First-principles data

Sr2AgZn4Al3 (space group P-4m2) was studied in DFT-r2SCAN, where its CIELAB lightness equals 83, its CIELAB a* equals -1, its b* (CIELAB color) equals 7 and its C* equals 7.
Within r²SCAN+rVV10, C3H5CuIN3S (space group P21/c) is found to have a C44 of 0.8 GPa, a C55 of 8.4 GPa, a C66 of 14.2 GPa, a C15 of -1.5 GPa, a C25 of 1.8 GPa and a C35 of -7.9 GPa.
Cu2InVS4 (space group Ama2) was studied in DFT-r2SCAN, where its E_f equals -0.67 eV/atom.
Within DFT-r2SCAN, CsHPO3F (space group P-1) is found to have an electron effective mass of 0.50 m₀.
ErSb2O4Cl (space group P4/mmm) was studied in DFT-r2SCAN (remark: 4f levels left out), where its E_hull equals 0.0 meV/atom, its calculated density equals 6.86 g/cm³ and its spin-orbit-corrected formation energy per atom equals -2.223 eV/atom.
Nd4V5Si4O22 (space group P-1) was studied in r²SCAN+U, where its mean Bader basin volume V_Bader of Nd equals 16.1 Å^3, its mean Bader basin volume V_Bader of V equals 7.6 Å^3, its mean Bader basin volume V_Bader of Si equals 2.7 Å^3 and its mean Bader basin volume V_Bader of O equals 13.4 Å^3.
Within r²SCAN+rVV10 shifted to the HSE06 gap, C5H4N4O (space group C2/c) is found to have a real part of the refractive index for E ∥ b at 589 nm of 1.70, a refractive index at 589 nm nearly parallel to a* of 1.89 and a refractive index at 5° from [001] at a wavelength of 589 nm of 2.12.
Within r²SCAN+rVV10, RhSeF (space group C2/m) is found to have a compression modulus of 49 GPa.
Within DFT-r2SCAN, Ta3Nb2In (space group C2/m) is found to have a calculated VBM–CBM gap of 0.00 eV.
Within DFT-r2SCAN, RhInSn (space group F-43m) is found to have a ħω_p of 7.23 eV, an rms band velocity at the Fermi level of 9.40 ×10⁵ m/s and a product of resistivity and mean free path of 8.98 ×10⁻¹⁶ Ω m².
Ni7Ga (space group P-6m2) was studied in DFT-r2SCAN, where its V_zz(Ga) equals 0.43 ×10²¹ V/m², its EFG asymmetry parameter η at the Ga site equals 0.00, its magnitude of C_Q(Ga) equals 1.76 MHz and its frequency of the uppermost Ga NQR line equals 0.881 MHz.
Rb3AgNp2O9 (space group P-3m1) was studied in DFT-r2SCAN, where its mean Bader basin volume V_Bader of Rb equals 22.9 Å^3, its mean Bader basin volume V_Bader of Ag equals 17.7 Å^3, its mean Bader basin volume V_Bader of Np equals 13.4 Å^3 and its mean Bader basin volume V_Bader of O equals 14.5 Å^3.
Within DFT-r2SCAN, NaEuP4O12 (space group P21/c) is found to have a V/N of 12.9 Å³/atom.
Within DFT-r2SCAN, the 119Sn Mössbauer spectrum of CaAu2Sn2 (space group P4/nmm) is found to have a site-averaged isomer shift δ_IS (CaSnO3 or SnO2 reference) of 1.98 mm/s.
FePt15Zn4 (space group P4/mmm) was studied in DFT-r2SCAN, where its 3d orbital population per Fe atom (occupied states) equals 6.4, its occupied Fe 3d band centre relative to E_F equals -4.12 eV, its 5d orbital population per Pt atom (occupied states) equals 9.0, its occupied Pt 5d band centre relative to E_F equals -3.42 eV, its 3d orbital population per Zn atom (occupied states) equals 10 and its occupied Zn 3d band centre relative to E_F equals -7.14 eV.
Within r²SCAN+rVV10 shifted to the HSE06 gap, Rb2OsCl5F (space group I4mm) is found to have a calculated absorption onset energy minus bandgap of 1.16 eV, a direct absorption edge (α = 10 μm⁻¹) of 3.04 eV, an α_dir(589 nm) of 0.031 per μm and an ideal solar cell efficiency for a 0.5 μm thick absorber with direct absorption only of 3.1 %.